First-principles data

## trigonal C2Si (space group P3m1, no. 156), -2.4% biaxial strain parallel to (0001)
non-SCC DFTB (tight binding) results
remark: without LO-TO splitting
highest phonon wavenumber at q = 0 (without LO–TO splitting): 1165 cm⁻¹